r²SCAN+rVV10 run on C2H3KS3 [P2_1/c], (0 0 1) slab, H-terminated, with S beneath, from the bulk band edges finished: ionization energy = 5.3 eV
DFT (r2SCAN) run on yttrium zirconium oxide YZr4O9 [P1], (0 0 1) slab, YO-terminated, with O, Zr and 2 O beneath, from the bulk band edges finished: ionization energy = 3.4 eV
hybrid DFT (HSE06) run on ordered BaTe0.2Se0.8 [Immm], (1 0 5) slab, Ba5TeSe4-terminated, with Ba5TeSe4 beneath, from the bulk band edges finished: ionization energy = 4.8 eV
hybrid DFT (HSE06) run on barium platinum arsenide BaPt4As6 [C2/c], (0 0 1) slab, terminated by a half layer of BaPt2, with As beneath, from the bulk band edges finished: ionization energy = 4.0 eV
r²SCAN+rVV10 run on Ga2AlAsSe3 [Cm], (0 0 1) slab, terminated by a half layer of Ga, with Se beneath, from the bulk band edges finished: ionization energy = 5.3 eV
hybrid DFT (HSE06) run on trigonal antimony triiodide, (10-11) slab, I-terminated, with I and Sb beneath, from the bulk band edges finished: ionization energy = 6.4 eV
r²SCAN+rVV10 run on barium strontium tin selenide Ba2SrSnSe4 [P2/m], (1 1 1) slab, Ba2SrSnSe4-terminated, with Ba2SrSnSe4 beneath, from the bulk band edges finished: ionization energy = 4.1 eV
DFT (r2SCAN) run on Ba3MgGeN4 [Pnna], (001) surface, ending in 3 Ba over 2 N, from the bulk band edges finished: ionization energy = 2.0 eV
r²SCAN+rVV10 run on hafnium triselenide [Cmcm], (0 1 0) slab, terminated by 2 Se, with Hf beneath, from the bulk band edges finished: ionization energy = 5.5 eV
hybrid DFT (HSE06) run on BaSrLaBiO6 [P-1], (1 -1 2) slab, O-terminated, with 2 O and O beneath, from the bulk band edges finished: ionization energy = 6.4 eV
r²SCAN+rVV10 run on cesium samarium sulfide CsSmS2 [R-3m], (0001) slab, terminated by a half layer of Cs, with S beneath, from the bulk band edges (remark: 4f levels left out) finished: ionization energy = 2.1 eV
DFT (r2SCAN) run on Bi2TeO6 [Cmce], (1 3 1) slab, terminated by 2 O, with 3 O beneath, from the bulk band edges finished: ionization energy = 6.9 eV
hybrid DFT (HSE06) run on calcium pyrotantalate [Cmc2_1], (1 1 0) slab, CaO-terminated, with O beneath, from the bulk band edges finished: ionization energy = 6.9 eV
hybrid DFT (HSE06) run on C26H22Bi2Br6S4 [P-1], (-1 1 3) slab, terminated by Br (out of H4Br), with H, H2S, 4 H (out of H4Br) and 2 C beneath, from the bulk band edges finished: ionization energy = 6.1 eV
DFT (r2SCAN) run on defect chalcopyrite mercury thiogallate, (1 0 0) slab, terminated by a half layer of S, with a half layer of S and HgGa2 beneath, from the bulk band edges finished: ionization energy = 7.1 eV
hybrid DFT (HSE06) run on CrVO4-type indium phosphate [Cmcm], (1 1 2) slab, O-terminated, with O and O beneath, from the bulk band edges finished: ionization energy = 9.2 eV